With HSE06-D3(BJ)//r²SCAN+rVV10, we obtain for the reaction O-H* + Ru(acac)2(CO)2 → O-Ru(acac)(CO)2* + Hacac (Ru(acac)2(CO)2 = bis(acetylacetonato)dicarbonylruthenium) at a full inhibitor layer of acetic acid (bound by AcOH + OH* → C2H3O2* + H2O; 3.4 per nm²) on amorphous SiO2 with 4.1 OH per nm² (1.45 nm² cell) (remark: not checked against measurements; crowded by its periodic images; from a constrained structure, not a true saddle; one patch of a glass that a learned potential made; other bonds change too; the slab has a lower form) a transition-state energy relative to the adsorbed state of 2.45 eV.

Calculations on the etch step (*Si)(*SiH)2SiF + HF(g) + HF(g) → (*Si)(*SiH)SiF2 + *SiH2 + HF(g) (HF breaking the Si-Si chain bond, with a second HF as the proton's relay) on Si(110) with a single hydrogen atom chemisorbed on each first-layer silicon atom (simulation cell of 1.25 nm²) with HSE06-D3(BJ)//r²SCAN+rVV10 with a ωB97M-V cluster correction (remark: r2SCAN+rVV10 missed its lab check on barriers; a lower path may exist) yield a ΔE‡ relative to the adsorbed reactants of 2.40 eV, an E(TS) − E(separated reactants) of 1.76 eV and a ΔE‡_rev (adsorbed products → TS) of 2.43 eV.

Calculations on the etch step (*N)2(*NH)Si(NH2) + HF(g) → (*N)(*NH)SiF(NH2) + *NH (HF breaking the Si-N back bond (to *N), with a neighbouring group of the surface as the proton's relay) on β-Si3N4(0001) with 6.0 NH2 and 6.0 NH per nm² (1.50 nm² cell) with ωB97M-V//r²SCAN+rVV10 (remark: r2SCAN+rVV10 missed its lab check on barriers) yield an intrinsic barrier from the adsorbed state of 1.97 eV and an energy of the transition state relative to the isolated reactants of 1.35 eV.

With r²SCAN+rVV10, we obtain for the reaction AcOH* → AcOH at a full inhibitor layer of acetic acid (bound by AcOH + OH* → C2H3O2* + H2O; 3.9 per nm²) on amorphous Ta2O5 with 4.7×10¹⁴ OH/cm² (A = 1.27 nm² per cell) (remark: this method missed its lab check on layers' densities and losses; an unconfirmed saddle; one patch of a glass that a learned potential made; the saddle may be that of another motion; the slab has a lower form) an E_a of 0.99 eV.

With r²SCAN+rVV10, we obtain for the etch step *NbOF + *F → NbOF2(g) (the Nb is an adatom, and takes F from the terrace) on Nb(110) bearing 7.3 terrace F per nm² (surface area of 1.23 nm² per cell) (remark: not checked against measurements) an E_a of 0.89 eV and a barrier for the reverse step, starting from the adsorbed products of 0.35 eV.

With RPBE//r²SCAN+rVV10, we obtain for the etch step *AlBr + *Br → AlBr2(g) (the Al is an adatom, and takes Br from the terrace) on NiAl(110), terrace coverage 1.1 Br/nm² (surface area of 0.92 nm² per cell) (remark: not checked against measurements; a higher saddle may lie on the way) an E_a of 0.06 eV and a barrier for the reverse step, starting from the adsorbed products of 0.39 eV.

With rev-vdW-DF2//r²SCAN+rVV10, we obtain for the reaction [C5H8O2]H* + RuO4 → [C5H8O2]ORuO2(OH)* at a full inhibitor layer of pivalic acid (bound by tBuCOOH → C5H9O2* + ½ H2; 3.9 per nm²) on pristine TiN(100) (A = 1.78 nm² per cell) (remark: not checked against measurements; an unconfirmed saddle; its electronic state is in doubt; the adsorbed precursor is ionized, so this holds only at about one per cell; the reference layer relaxed to a lower form) a transition-state energy relative to the adsorbed state of 1.49 eV.

Calculations on the reaction AsH2C(CH3)3(g) → AsHC(CH3)3* + H* (dissociative adsorption) at the two atoms of one dimer (bare Ge and bare Ge) on 2×1 reconstruction of the clean Si(001) surface (A = 2.36 nm² per surface cell) with r²SCAN+rVV10 (remark: this method missed its lab check on barriers) yield a forward reaction barrier from the adsorbed state of 0.75 eV, an apparent activation energy (TS relative to the separated reactants) of -0.66 eV and an activation energy for the back reaction of 1.30 eV.

With r²SCAN+rVV10, we obtain for the ligand transfer F* + TiCl4 → Cl* + TiFCl3, which hands Cl to a top Al atom (originally bonded to 2 O and 2 F) on amorphous Al2O3 with 7.2 F/nm² (surface area of 1.11 nm² per cell) (remark: this method missed its lab check on barriers; a higher saddle may lie on the way; a lower path may exist; much of the barrier may be the way back from a partly reacted state; one patch of a glass that a learned potential made; the surface is metastable, as it has a lower form) an intrinsic barrier from the adsorbed state of 0.79 eV, an energy of the transition state relative to the isolated reactants of -0.23 eV, a barrier for the reverse step, starting from the adsorbed products of 0.75 eV and a largest cumulative energy rise from any state to a later one on the reaction and desorption pathway of 1.04 eV.

Calculations on the reaction C2H5O* → C2H4 + O* + H* at a full inhibitor layer of ethanol (bound by EtOH + OH* → C2H5O* + H2O; 4.1 per nm²) on amorphous TiO2 with 4.1×10¹⁴ OH/cm² (A = 1.46 nm² per cell) with optB88-vdW//r²SCAN+rVV10 (remark: r2SCAN+rVV10 missed its lab check on layers' densities and losses; one patch of a glass that a learned potential made) yield an E_a of 1.65 eV, an energy change of reaction, with the products still adsorbed of 0.28 eV, a ΔE_rxn (separated products) of 0.80 eV and an energy cost of desorbing the volatile by-product of 0.52 eV.

With HSE06-D3(BJ)//r²SCAN+rVV10, we obtain for the etch step CH2F2(g) → CH2F (on 1 Hf and 1 O) + F (on 1 Hf) (CH2F2 breaking its C-F bond) on clean (-111) facet of m-HfO2 (surface area of 1.31 nm² per cell) (remark: not checked against measurements) an intrinsic barrier from the adsorbed state of 1.39 eV, an energy of the transition state relative to the isolated reactants of 0.70 eV, an energy barrier for the back reaction of 2.81 eV and an effective activation energy E_a,eff (largest uphill climb from any state to a later one) of 1.39 eV.

Calculations on the reaction Ta(NtBu)(NMe2)3 → Ta(NMe2)3* + NtBu* (Ta(NtBu)(NMe2)3 = (tert-butylimido)tris(dimethylamido)tantalum) on clean Ru(0001) surface (A = 1.01 nm² per cell) with rev-vdW-DF2//r²SCAN+rVV10 (remark: r2SCAN+rVV10 missed its lab check on barriers; crowded by its periodic images) yield a transition-state energy relative to the adsorbed state of 0.74 eV and an apparent barrier (transition state vs. separated reactants) of -2.54 eV.

With ωB97M-V//r²SCAN+rVV10, we obtain for the reaction Ru(tmm)(CO)2* + H2 → Ru(tmm)(CO)(H2)* + CO on AlN(0001), with NH2 on three in four of the top Al atoms and NH3 on the rest, carrying the product of Ru(tmm)(CO)3 → Ru(tmm)(CO)2* + CO (A = 1.00 nm² per cell) (remark: not checked against measurements; the adsorbed and transition states count from slightly different forms of the surface; the polar slab has an unscreened field; the precursor's own reaction is doubtful; the reference surface relaxed to a lower form) a transition-state energy relative to the adsorbed state of 2.24 eV.

With RPBE//r²SCAN+rVV10, we obtain for the reaction NH3(g) + H* → NH2* + H2(g) (exchange with a surface group; the two bonds swap partners) at a surface Si atom at a step's edge on vicinal 4H-SiC(000-1) surface with bilayer steps and H termination (A = 2.62 nm² per surface cell) (remark: not checked against measurements) a forward reaction barrier from the adsorbed state of 2.71 eV, an apparent activation energy (TS relative to the separated reactants) of 2.74 eV, a ΔE‡_rev (adsorbed products) of 2.71 eV and a max(E_j − E_i) over all states i and later states j of the reaction path, including the desorbed state of 2.74 eV.

Calculations on the etch step *TiF2 + HF(g) → *TiF2-F + H (on 1 O) (HF splitting its H-F bond; once the site has reacted with 2 HF) on bare TiO2-terminated tetragonal SrTiO3(001) (surface area of 1.21 nm² per cell) with r²SCAN+rVV10 (remark: not checked against measurements; a barrierless path may exist; a lower path may exist; the reference surface relaxed to a lower form) yield a barrier height above an intermediate of 0.36 eV and an energy of the transition state relative to the isolated reactants of -0.39 eV.

With rev-vdW-DF2//r²SCAN+rVV10, we obtain for the reaction Ru(tmm)(CO)3 → C7H5O3Ru* + H* (by C-H scission; Ru(tmm)(CO)3 = tricarbonyl(trimethylenemethane)ruthenium) on clean W(110) surface (A = 1.13 nm² per cell) (remark: r2SCAN+rVV10 missed its lab check on barriers; the adsorbed molecule has a nearly broken bond) a transition-state energy relative to the adsorbed state of 0.33 eV.